Calculated properties

dissociation of adsorbed CH3C(CH)C(CH2)CH3 into adsorbed CH3C(C)C(CH2)CH3 and H on Ru(0001) by r2SCAN+rVV10//rev-vdW-DF2 (remark: not checked against measurements) → energy change of the surface reaction, each species adsorbed on its own -0.37 eV
bare Mo(110) slab, reaction Mo(PhEt)2 → C16H19Mo* + H* (by C-H scission; Mo(PhEt)2 = bis(ethylbenzene)molybdenum), 1.12 nm² cell by rev-vdW-DF2//r2SCAN+rVV10 (remark: not checked against measurements; a structure isn't fully relaxed) → reaction energy from the separated reactants to the adsorbed products, with the surface annealed -4.47 eV